DFT results

Q: What does HSE06 hybrid DFT give for a Sr–vacancy defect pair (Sr_Zr–V_O) in monoclinic ZrO2 (P2_1/c, monoclinic) (charge -1, spin 1/2, on the O site with 3 Zr at a mean 2.09 Å, about C1 symmetry, nucleus: Sr with 6 O at 2.29 to 2.53 Å, part of the defect, 3.78 Å from the atom with the most spin) (remark: the isotropic part lacks core polarization)?
A: The strontium-87 hyperfine tensor eigenvalue closest to zero is -47.6 MHz, the strontium-87 hyperfine tensor eigenvalue with the middle absolute value is -48.0 MHz and the largest-magnitude principal value of the ⁸⁷Sr hyperfine tensor is -66.0 MHz.